First-principles data

According to DFT (r2SCAN), a Zn atom (neighbours O at 1.90, 2.11, 2.12, 2.14 and 2.18 Å; nearest metal Ga at 2.82 Å) in amorphous InGaZnO4 (pristine, quenched model 2) (remark: not checked against measurements; a learned potential made the glass) has an initial-state ΔBE(Zn 1s) vs. the Zn mean in the defect-free film of 0.04 eV.